Calculated properties

non-crystalline InGaZnO4, Zn atom (neighbours O at 1.87, 1.90, 1.96 and 2.32 Å; nearest metal Ga at 3.08 Å; 3.24 Å from the defect) at an O vacancy holding one H (charge 0; as H on metal; the missing O was bonded to 1 In, 1 Ga and 1 Zn; nearest metals Ga at 1.8 Å, Zn at 2.1 Å, In at 2.5 Å, Zn at 2.7 Å and Zn at 3.2 Å) / HSE06 on r²SCAN geometries (remark: not checked against measurements; a learned potential made the glass; it may ionize in a larger cell; the isotropic part lacks core polarization; this form is never the stable one in HSE06) / ⁶⁷Zn isotropic hyperfine parameter A_iso: 26.8 MHz / principal value of A(⁶⁷Zn) with the smallest magnitude: 25.6 MHz / intermediate-magnitude ⁶⁷Zn A-tensor principal component: 26.1 MHz / ⁶⁷Zn hyperfine coupling A_zz (largest-magnitude principal value): 28.7 MHz